Simulation summary

LuBiO3 (Pnma)
functional: r2SCAN + spin-orbit coupling
VB spin splitting: 0.00 meV
valence-band linear Rashba/Dresselhaus spin-splitting coefficient: 0.00 eV Å
magnitude of the conduction-band spin splitting: 0.00 meV
conduction-band spin-splitting coefficient α: 0.00 eV Å